compound, symmetry, case, method, remark, result
2H-TaS2, P63/mmc, "sheet, 4 layers", PBE+D3(BJ), -, mean nearest-neighbor separation 2.469 Å; thickness between the outermost atoms 20.76 Å; average layer-to-layer distance 5.871 Å
FeB-type YNi, -, -, PBEsol, -, density of states N(E) averaged over approximately EF ± 0.2 eV 0.749 states/eV per atom
SnGeSi14, "Cm, no. 8", "neutral Si vacancy (V_Si) (site 10 of 10), 32-atom cell, from the pure elements", PBEsol, -, E_f 1.8 eV
RbKBr2, "P4/mmm, no. 123", -, PBE, -, lattice constant a 4.117 Å; unit-cell edge length c 8.248 Å; D_calc 3.378 g/cm^3; mean nearest-neighbor separation 3.550 Å; average distance from K to its 8 nearest neighbors 3.532 Å
Cd3S2Se, P3m1, "(11-20) surface, 8.5 Å film", LDA, -, electron affinity 4.6 eV
α-Hg2MoO4, C2/c, "sheet, 2 layers", LDA, -, hole effective mass mh* harmonically averaged over directions 0.792 mₑ
RuCo5, "C2/m, no. 12", -, PBEsol, doubtful, total magnetic moment per atom 1.3 Bohr magnetons per atom
InGa5Te5Se, "Cm, no. 8", "atomically thin sheet, 1 layer", PBE+D3(BJ), doubtful, VBM depth below vacuum 5.2 eV